DFT results

Within DFT-r2SCAN, the Mn 2p core level of ScMn2C2 (space group Fddd) (reference: ferromagnetic MnP, in space group 62) is found to have a Fermi-referenced EB of 638.87 eV, a XPS chemical shift of 0.17 eV, an initial-state contribution to the core-level shift of 0.10 eV and a final-state screening contribution to the chemical shift of 0.08 eV.